Calculations on Ag3SbO4 [R3c, no. 161] with BLYP yield a near-Fermi-level density of states (DOS, window half-width ≈ 0.4 eV) of 0.399 states/eV per atom.